{"compound": "Ag2CdSe4Si", "space_group": "Aem2, No. 39", "method": "DFT (PBEsol)", "electron effective mass [m_e]": 0.07}
{"compound": "ordered Ga0.25Al0.75N", "space_group": "P-4m2, No. 115", "system": "-2.4% isotropic strain within the (110) plane", "method": "TASK", "electron effective mass [m_e]": 0.36}
{"compound": "ordered Ge0.2Si0.8C", "space_group": "R3m, No. 160", "method": "DFT (PBE)", "electron effective mass [m_e]": 0.37}
{"compound": "γ-N4Si3", "observed": "N4Si3 (amorphous): electron mass = 0.5 m_e (film, approximate value)", "method": "GLLB-SC", "electron effective mass [m_e]": 0.41}
{"compound": "Si11Sn", "space_group": "R3, No. 146", "method": "DFT (PBEsol)", "remark": "doubtful: the gap is so narrow that the bands may be inverted", "electron effective mass [m_e]": 0.27}
{"compound": "O6PbSrZr2", "space_group": "Pmm2, No. 25", "system": "+1.6% biaxial strain parallel to (010), zero out-of-plane strain", "method": "DFT-LDA", "remark": "doubtful", "electron effective mass [m_e]": 1.34}
{"compound": "KO6ScZr2", "space_group": "Pmm2, No. 25", "method": "SCAN", "electron effective mass [m_e]": 2.59}
{"compound": "ScAlO3", "space_group": "R3m", "method": "DFT (PBEsol)", "electron effective mass [m_e]": 1.50}
{"compound": "Lu2ScAlO6", "space_group": "P-6m2", "method": "DFT (PBEsol)", "electron effective mass [m_e]": 0.85}
{"compound": "ordered Ba0.5Sr0.5TiO3", "space_group": "Amm2, No. 38", "system": "+3% biaxial strain parallel to (001), zero out-of-plane strain", "method": "DFT (PBE)", "electron effective mass [m_e]": 0.71}
{"compound": "ordered W0.5Mo0.5SSe", "space_group": "P-3m1, No. 164", "system": "under uniaxial strain of -1% in the [1-100] direction", "method": "r²SCAN+D3(BJ)", "remark": "doubtful", "electron effective mass [m_e]": 0.67}
{"compound": "Mg3ZnO4", "space_group": "P3m1", "method": "DFT (PBE)", "electron effective mass [m_e]": 0.31}